Simulation summary

When CH3CH2I* → CH2CH2I* + H* on Mo(110) precovered with 1.8 CH2CHCHCH2/nm² (1.12 nm² cell) is calculated with rev-vdW-DF2 (remark: this method missed its lab check on clean surfaces' barriers; an adsorbed state may be short-lived; the layer has a lower arrangement that the search missed; the saddle is mainly another motion than the bond's breaking; further bonds break past the saddle), the reverse activation barrier from the separately adsorbed products is 0.66 eV.

We ran RPBE//r²SCAN+rVV10 on the etch step (*O)2SiF2 + CF3(g) → (*O)SiF2(CF3) + *O• (CF3• breaking the Si-O back bond, from the Si side) on α-quartz SiO2(0001) slab with 9.7 F nm⁻² on the surface (1.44 nm² cell) (remark: not checked against measurements) and found that its adsorption energy before reaction (negative if bound) is 0.18 eV and its reaction energy (from the separated reactants to the product) is 2.89 eV.

When the F-S pair (F_O–S_O) in monoclinic hafnia (in its lowest form at each charge) is calculated with DD-r²SCAN (remark: not checked against measurements), the lowest principal value of the elastic dipole (positive if it expands the crystal) (charge -1, Fermi level at the valence band top) is 8.0 eV, the middle principal value of the elastic dipole (positive if it expands the crystal) (charge -1, Fermi level at the valence band top) is 18.2 eV and the highest principal value of the elastic dipole (positive if it expands the crystal) (charge -1, Fermi level at the valence band top) is 23.9 eV.

We ran r²SCAN+rVV10 on an M-phase (P21/c) ZrO2 (001) film with 6 layers of metal ions and vacuum on both sides (2×1 cell, bare, doped with 1 N for O and 1 F for O per 54 Å² cell, dopants in the middle layers) (remark: not checked against measurements; the k-mesh can miss a band edge) and found that its ionisation energy (face with the higher vacuum level) is 7.88 eV, its ionisation energy (face with the lower vacuum level) is 7.75 eV, its electron affinity (face with the higher vacuum level) is 3.95 eV, its electron affinity (face with the lower vacuum level) is 3.82 eV and its theoretical band gap (counting any surface states) is 3.9 eV.

We ran DFT-HSE06 on the Li-Be pair (Li_Ga–Be_i) in gallium nitride (GaN) (charge +1, spin 1/2, about Cs symmetry, nucleus: Ga with 4 N at 1.89 to 2.03 Å and 1 Li at 2.28 Å, 2.03 Å from the atom with the most spin) (remark: the isotropic part lacks core polarization) and found that its principal ⁶⁹Ga hyperfine value (smallest in size) is -83.7 MHz, its principal ⁶⁹Ga hyperfine value (middle in size) is -94.3 MHz and its principal ⁶⁹Ga hyperfine value (largest in size) is -96.8 MHz.

We ran DFT-HSE06 on the Ge-Si pair (Ge_Si–Si_N) in beta-silicon nitride (charge +2, spin 1/2, on the N site with 3 Si at a mean 1.74 Å, about Cs symmetry, nucleus: N with 3 Si at 1.73 Å, 5.39 Å from the atom with the most spin, mean of 2 alike) and found that its principal ¹⁴N hyperfine value (smallest in size) is 0.88 MHz, its principal ¹⁴N hyperfine value (middle in size) is 0.90 MHz, its principal ¹⁴N hyperfine value (largest in size) is 1.72 MHz and its core-polarization part of the isotropic ¹⁴N hyperfine coupling is -0.21 MHz.

When the band of the O-H stretch of hydrogen-bonded OH bonded to three Al (the highest in wavenumber of 3 such; one mode per cell) at the reacting site after the step O-H* + SiMe3(NMe2) → O-SiMe3* + HNMe2 on hydroxylated α-Al2O3(1-102) surface with 4.1 terminal and 4.1 bridging OH groups per nm² (1.2 nm² cell) is calculated with rev-vdW-DF2 (remark: not checked against measurements; the product may have lower forms), the infrared intensity (per cell, field normal to the surface) is 290 km/mol.

We ran RPBE on a single Pt adatom on 3% biaxially tensile-strained Ir(111) (remark: the same calculation in r2SCAN+rVV10 missed its lab check on metal adatoms) and found that its adsorption energy from the free atom (negative if bound) is -4.399 eV.

We ran rev-vdW-DF2 on the reaction Ni(Cp)* → Ni* + (Cp)* on Ni/Si-terminated NiSi(010) (axes b < a < c) (remark: this method puts whole depositions too far uphill) and found that its reaction energy (each species adsorbed separately) is -0.24 eV.

When Rh(acac)(cod) adsorbed on Rh(100) (acac: acetylacetonate, cod: 1,5-cyclooctadiene) is calculated with rev-vdW-DF2 (remark: this method missed its lab check; some starts fell apart, so it may be short-lived), the adsorption energy (negative if bound) is -3.26 eV and the formation energy (against Rh(s), CH4(g), H2O(g) and H2(g)) is 10.28 eV.

When the band of the bend of CH bonded to two C and Ru (mixed with the C-C stretch of CH bonded to two C and Ru; C-C stretch of CH bonded to two C; the 4th highest in wavenumber of 6 such; 2 modes per cell) at the reacting site before the step C5H5* + H* → CpH (earlier: CpH dissociates at a bond to H) on bare Ru(0001) (1.0 nm² cell) is calculated with r²SCAN+rVV10, the share of the named motion in the band is 40 %.

When aniline adsorbed on Ge(100)-(2×1), with one SH and one H on each dimer, and every SH on the same side of the row (coverage 0.78 per nm², intact) is calculated with r²SCAN+rVV10, the deformation energy of the surface is 0.02 eV, the deformation energy of the adsorbate is 0.00 eV, the interaction energy of the deformed adsorbate and surface is -0.68 eV and the nonlocal dispersion term of the adsorption energy is -0.31 eV.

We ran ωB97M-V/C-PCM//B3LYP-D4 on the aqueous cleavage of the Si-N bond of Si(NHSiH3)2(NH2)-NHSiH3 (a cluster model of silicon nitride) by acid hydrolysis with H3O⁺ (3 further explicit waters, etchant at 1 mol/L, an alternative to the lowest path found, associative path) (remark: this method missed its lab check; rough, as a constrained structure stands in for a saddle; ωB97M-V's Si-N barriers are far below those from measured etch rates) and found that its Gibbs energy barrier at 25 °C (largest rise from the reactants or any minimum reached first) is 45.5 kJ/mol.

We ran a mean-field microkinetic model on r²SCAN+rVV10//rev-vdW-DF2 (worse than guessing on published processes) on thermal atomic layer deposition of platinum on Pt(111) from platinum acetylacetonate (Pt(acac)2) and Zn(C2H5)2 (doses: 10 Pa for 2 s then 100 Pa for 10 s, with 5 s purges, acac: acetylacetonate) (remark: this model missed its lab check; the model has no sink for the precursor's carbon, so any that stays limits growth; the cycles deposit an excess of the co-reactant's metal, with solid C favoured; the co-reactant alone keeps depositing its own metal) and found that its net Pt growth per cycle (100 °C) is 0.00 atoms/nm².

We ran r²SCAN+rVV10 on the etch step (*Si)2(*SiH)SiH → the surface without it + SiH2(g) (SiH2 leaving, with its neighbour's H) on silicon (100) surface in the 2×1 reconstruction with one hydrogen atom at each end of every dimer (1.18 nm² cell) (remark: the saddle covers only part of the step) and found that its Si-H distance at the transition state (a bond that the reaction forms) is 1.60 Å, its Si-H distance at the transition state (a bond that the reaction breaks) is 2.13 Å, its Si-Si distance at the transition state (a bond that the reaction breaks, shortest of 3) is 2.36 Å, its Si-Si distance at the transition state (a bond that the reaction breaks, longest of 3) is 2.46 Å and its lower bound on the transition state's imaginary frequency is 483 cm-1.

We ran r²SCAN+rVV10//rev-vdW-DF2 on the dissociation of adsorbed SiH2Cl2 into adsorbed SiHCl2 and adsorbed H on the Si-terminated (011) surface of IrSi (b < a < c setting) precovered with 19.1 Ir per nm² (1.57 nm² cell) (remark: the same calculation in rev-vdW-DF2 missed its lab check on clean surfaces' barriers; the surface itself rearranges; it may split as it lands; the saddle is mainly another motion than the bond's breaking) and found that its activation barrier from the adsorbed reactant is 0.07 eV.